Calculated properties

CsScCdCl6 (P312, #149)
functional: DFT (PBEsol)
shear modulus (Hill average): 5.93 GPa
Young's modulus (Hill average): 15.85 GPa
elastic constant C11: 30.63 GPa
elastic constant C12: 15.70 GPa
elastic constant C13: 11.50 GPa

TaW4Mo5 (P4/mmm)
functional: EAM (force field)
shear modulus (Hill average): 126.7 GPa
Young's modulus (Hill average): 330.3 GPa
elastic constant C11: 452.5 GPa
elastic constant C12: 194.6 GPa
elastic constant C13: 194.6 GPa
elastic constant C33: 448.2 GPa

Ag3Cu2 (P4/nmm, #129)
functional: MACE-MPA-0 (machine-learned potential)
shear modulus (Hill average): 27.87 GPa
Young's modulus (Hill average): 76.01 GPa
elastic constant C11: 122.4 GPa
elastic constant C12: 66.37 GPa
elastic constant C13: 88.41 GPa
elastic constant C33: 105.4 GPa

BaPdO3 (C2/m)
functional: MACE-MPA-0+D3(BJ) (machine-learned potential)
shear modulus (Hill average): 27.29 GPa
Young's modulus (Hill average): 72.37 GPa
Poisson's ratio (Hill average): 0.326
longitudinal speed of sound in a polycrystal: 4.055 km/s
transverse speed of sound in a polycrystal: 2.061 km/s
elastic Debye temperature: 278.4 K